Q: What does r²SCAN give for Ta solute atom in the Σ7 (321)/[1̄11] symmetric tilt GB in face-centred cubic Rh (Rh substitutional site, 3.4 Å off the boundary plane, 1 solute/0.81 nm²) (remark: this method missed its lab check)?
A: The segregation energy ΔE_seg from a bulk Rh substitutional site (negative if bound) is 0.02 eV.